Calculations on Ni_Si in c-elemental silicon (charge +1, spin 1/2, about C3v symmetry, nucleus: Si with 4 Si at 2.35 to 2.37 Å, 3.92 Å from the atom with the most spin, mean of 3 alike) with HSE06 hybrid DFT (remark: sensitive to the k-mesh) yield a net spin on the atom (in its Voronoi cell) of 0.033 electrons, a net s spin on the atom (in its PAW sphere) of 0.002 electrons, a net p spin on the atom (in its PAW sphere) of 0.014 electrons and a net d spin on the atom (in its PAW sphere) of 0.001 electrons.
Calculations on W on Hf's site in monoclinic HfO2 (space group P21/c) (charge 0, spin 1, about C1 symmetry, nucleus: Hf with 7 O at 2.05 to 2.24 Å, 3.42 Å from the atom with the most spin) with HSE06 hybrid DFT yield a net spin on the atom (in its Voronoi cell) of 0.004 electrons and a net d spin on the atom (in its PAW sphere) of 0.003 electrons.
Calculations on the (H_i + Ti_Si) complex in β-trisilicon tetranitride (space group P63/m) (charge -2, spin 1/2, about Cs symmetry, nucleus: Si with 4 N at 1.67 to 1.82 Å and 1 H at 1.75 Å, 2.84 Å from the atom with the most spin, mean of 2 alike) with DD-PBE0 on HSE06 geometries yield a net spin on the atom (in its Voronoi cell) of 0.004 electrons.
With PBEsol on HSE06 geometries, we obtain for B_Si in α-quartz silicon dioxide (space group P3221) (charge +1, spin 1, about C2 symmetry, nucleus: Si with 4 O at 1.60 to 1.66 Å, 3.55 Å from the atom with the most spin, mean of 2 alike) (remark: a lower, rearranged state exists; HSE06, which gave the structure, may spread the hole too far) a net spin on the atom (in its Voronoi cell) of 0.000 electrons.
Calculations on Ni_Si in 4H-carborundum (space group P63mc) (4H polytype, charge +1, spin 1/2, on the hexagonal site of Si, about Cs symmetry, nucleus: C with 4 Si at 1.88 to 1.89 Å, 4.75 Å from the atom with the most spin) with r2SCAN on HSE06 geometries yield a net spin on the atom (in its Voronoi cell) of 0.021 electrons.
With r2SCAN on HSE06 geometries, we obtain for the (V_C + As_C) complex in diamond (carbon) (charge 0, spin 1/2, about C2h symmetry, nucleus: C with 4 C at 1.53 to 1.55 Å, 2.44 Å from the atom with the most spin, mean of 4 alike) a net spin on the atom (in its Voronoi cell) of 0.014 electrons.
Calculations on the (V_O + N_O) complex in zircon-type hafnium orthosilicate (charge 0, spin 1/2, about Cs symmetry, nucleus: Hf with 1 N at 2.11 Å and 7 O at 2.12 to 2.33 Å, 3.54 Å from the atom with the most spin) with PBEsol on HSE06 geometries (remark: this charge is never the stable one) yield a net spin on the atom (in its Voronoi cell) of 0.022 electrons.
Calculations on Al on Hf's site next to a vacancy of O in HfZrO4 (space group Pc) (polar orthorhombic phase, Hf and Zr in alternate (001) planes, charge +2, spin 1/2, on the O site with 2 Hf and 2 Zr at a mean 2.19 Å, about C1 symmetry, nucleus: Hf with 7 O at 2.04 to 2.50 Å, 2.5 Å from the atom with the most spin) with HSE06 hybrid DFT yield a net spin on the atom (in its Voronoi cell) of -0.005 electrons and a net d spin on the atom (in its PAW sphere) of -0.005 electrons.
Calculations on a vacancy of In next to a vacancy of P in zinc-blende InP (space group F-43m) (charge -1, spin 1/2, about C3v symmetry, nucleus: P with 4 In at 2.53 to 2.61 Å, 2.53 Å from the atom with the most spin, mean of 6 alike) with PBEsol on HSE06 geometries (remark: this charge is never the stable one) yield a net spin on the atom (in its Voronoi cell) of 0.019 electrons.
Calculations on V_O in rutile stannic oxide (space group P42/mnm) (charge +1, spin 1/2, about C2v symmetry, nucleus: Sn with 6 O at 2.05 to 2.12 Å, 3.71 Å from the atom with the most spin) with DD-PBE0 on HSE06 geometries yield a net spin on the atom (in its Voronoi cell) of 0.013 electrons.
Calculations on the (V_Si + B_Ge) complex in zinc blende Si0.5Ge0.5 (space group F-43m) (an ordered alloy, charge -1, spin 1, about C3v symmetry, nucleus: Ge with 4 Si at 2.40 to 2.41 Å, 4.08 Å from the atom with the most spin, mean of 3 alike) with r2SCAN on HSE06 geometries (remark: the ground state is unsure) yield a net spin on the atom (in its Voronoi cell) of 0.026 electrons.
With DD-PBE0 on HSE06 geometries, we obtain for the (H_i + H_i) complex in monoclinic zirconium oxide (charge -1, spin 1/2, about C1 symmetry, nucleus: Zr with 7 O at 2.08 to 2.26 Å, 3.24 Å from the atom with the most spin) (remark: this charge is never the stable one) a net spin on the atom (in its Voronoi cell) of 0.134 electrons.
Calculations on H_i in C-type yttrium(III) oxide (charge 0, spin 1/2, about C3 symmetry, nucleus: Y with 6 O at 2.26 to 2.33 Å and 1 H at 2.44 Å, 2.44 Å from the atom with the most spin, mean of 4 alike) with HSE06 hybrid DFT (remark: this charge is never the stable one) yield a net spin on the atom (in its Voronoi cell) of -0.002 electrons, a net s spin on the atom (in its PAW sphere) of -0.002 electrons, a net p spin on the atom (in its PAW sphere) of -0.003 electrons, a net d spin on the atom (in its PAW sphere) of -0.002 electrons and a net f spin on the atom (in its PAW sphere) of 0.003 electrons.
With r2SCAN on HSE06 geometries, we obtain for Co on In's site in bixbyite In2O3 (space group Ia-3) (charge 0, spin 2, on the In site with 6 O at a mean 2.18 Å, about S6 symmetry, nucleus: In with 6 O at 2.13 to 2.24 Å, 3.81 Å from the atom with the most spin, mean of 6 alike) a net spin on the atom (in its Voronoi cell) of 0.003 electrons.
With PBEsol on HSE06 geometries, we obtain for Fe on Ga's site next to a vacancy of Ga in wurtzite GaN (space group P63mc) (charge -2, spin 3, about C1 symmetry, nucleus: Fe with 4 N at 1.84 to 2.00 Å, part of the defect and with the most spin) (remark: not a gapped ground state in this method) a net spin on the atom (in its Voronoi cell) of 3.766 electrons.
Calculations on C on N's site next to a vacancy of N in Si2N2O (space group Cmc21) (charge -1, spin 1/2, about C1 symmetry, nucleus: Si with 1 O at 1.62 Å and 3 N at 1.70 to 1.72 Å, 2.95 Å from the atom with the most spin) with PBEsol on HSE06 geometries yield a net spin on the atom (in its Voronoi cell) of 0.013 electrons.
Calculations on the (V_Ga + V_As) complex in zinc blende gallium(III) arsenide (charge -1, spin 1/2, about Cs symmetry, nucleus: Ga with 3 As at 2.40 to 2.41 Å, 4.24 Å from the atom with the most spin, mean of 2 alike) with HSE06 hybrid DFT (remark: this charge is never the stable one) yield a net spin on the atom (in its Voronoi cell) of 0.088 electrons, a net s spin on the atom (in its PAW sphere) of 0.002 electrons, a net p spin on the atom (in its PAW sphere) of 0.032 electrons and a net d spin on the atom (in its PAW sphere) of 0.001 electrons.
With PBEsol on HSE06 geometries, we obtain for Ag on Ga's site in InGaZnO4 (space group P2/m) (Ga and Zn ordered in rows, charge +1, spin 1/2, about Cs symmetry, nucleus: In with 6 O at 2.13 to 2.23 Å, 4.86 Å from the atom with the most spin, mean of 2 alike) a net spin on the atom (in its Voronoi cell) of 0.000 electrons.
With PBEsol on HSE06 geometries, we obtain for Sn on Ti's site in anatase TiO2 (space group I41/amd) (charge +1, spin 1/2, about C2v symmetry, nucleus: Sn with 6 O at 2.00 to 2.19 Å, part of the defect, 2.19 Å from the atom with the most spin) a net spin on the atom (in its Voronoi cell) of -0.004 electrons.